Simulation summary

Compound & Symmetry & System & Functional & Remark & Result & measured \\
\hline
hcp Pd & - & - & DFT (PBEsol) & - & density of states within about 0.2 eV of the Fermi energy 2.301 states/eV per atom; Fermi velocity averaged over the Fermi surface 2.549 10⁵ m/s; Hill shear modulus 44.75 GPa; modulus of elasticity (Hill average) 125.0 GPa; single-crystal elastic constant C11 279.8 GPa; single-crystal elastic constant C12 190.0 GPa & Pd (Fm-3m): Young's modulus 117 GPa (cold worked); Pd (cubic, Fm-3m): shear modulus 46.15 GPa (298 K) \\
AuInSe$_{2}$ & I4/mcm & lattice parameters set to TlInSe$_{2}$ values & r2SCAN meta-GGA & doubtful & density of states within about 0.2 eV of the Fermi energy 0.149 states/eV per atom & - \\
Al2NP & R-3m & -0.75% uniaxial strain along [1-100] & AM05 & - & density of states within about 0.2 eV of the Fermi energy 0.207 states/eV per atom; Fermi velocity averaged over the Fermi surface 8.217 10⁵ m/s & - \\
TaReS$_{2}$Te$_{2}$ & P$\bar{6}$m2 & - & MS2 & - & density of states within about 0.2 eV of the Fermi energy 0.569 states/eV per atom & - \\
Au2CdSiSe4 & I-4 & - & DFT (PBE) & doubtful & density of states within about 0.2 eV of the Fermi energy 0.015 states/eV per atom & - \\
HfAu2 & I4/mmm & at 4 GPa & DFT (PBE) & - & density of states within about 0.2 eV of the Fermi energy 0.466 states/eV per atom; Fermi velocity averaged over the Fermi surface 3.020 10⁵ m/s & - \\
MnBO3 & R-3c & - & PW91 & - & density of states within about 0.2 eV of the Fermi energy 0.253 states/eV per atom; spin polarization near E$_{F}$ 100 %; max. atomic spin moment m$_{s}$ 3.714 μ_B & - \\
MoCo$_{3}$GeSi$_{3}$ & R3 & P = 4 GPa & LAK & doubtful: the average over energy may be far from the value at the Fermi level itself, and can even change the other way & density of states within about 0.2 eV of the Fermi energy 0.679 states/eV per atom & - \\
AlCoPtNi & Pmmm & +1% [001] uniaxial strain & DFT (PBE) & - & density of states within about 0.2 eV of the Fermi energy 1.001 states/eV per atom; Fermi velocity averaged over the Fermi surface 2.286 10⁵ m/s; spin polarization near E$_{F}$ -69.24 %; max. atomic spin moment m$_{s}$ 1.360 μ_B & - \\
HfWN$_{2}$ & P3m1 & - & PW91 & - & density of states within about 0.2 eV of the Fermi energy 0.255 states/eV per atom; Fermi velocity averaged over the Fermi surface 2.315 10⁵ m/s & - \\
AuGaTe2 & P3m1 & - & r²SCAN+D4 & - & density of states within about 0.2 eV of the Fermi energy 0.311 states/eV per atom & - \\
Nb$_{2}$VRe & P2/m & - & DFT (PBE) & - & density of states within about 0.2 eV of the Fermi energy 0.731 states/eV per atom; Fermi velocity averaged over the Fermi surface 5.234 10⁵ m/s & - \\
TaW$_{6}$Mo & P2/m & (001) biaxial strain, ε = +1% & PBE+SOC & - & density of states within about 0.2 eV of the Fermi energy 0.435 states/eV per atom & - \\
Ba2RuSnO6 & P4/mmm & on the lattice of Sr2RuSnO6 & DFT (PBEsol) & - & density of states within about 0.2 eV of the Fermi energy 0.437 states/eV per atom; spin polarization near E$_{F}$ 6.04 %; max. atomic spin moment m$_{s}$ 0.223 μ_B & - \\
BiPbO$_{2}$ & P6$_{3}$/mmc & lattice parameters set to AuPbO$_{2}$ values & TPSS & - & density of states within about 0.2 eV of the Fermi energy 0.799 states/eV per atom & - \\
Heusler MnNi$_{2}$Ge & Fm$\bar{3}$m & P = 7.5 GPa & DFT (PBE) & - & density of states within about 0.2 eV of the Fermi energy 0.664 states/eV per atom; Fermi velocity averaged over the Fermi surface 4.038 10⁵ m/s; spin polarization near E$_{F}$ -25.28 %; max. atomic spin moment m$_{s}$ 3.348 μ_B & - \\